DFT results

crystal, symmetry, case, functional, average outward displacement of the defect's nearest neighbors [Å], largest displacement of a host atom [Å]
ZrHf3Sc4N8, R-3m, "neutral zirconium-on-hafnium antisite (ZrHf), supercell of 32 atoms", r²SCAN, 0.026, 0.026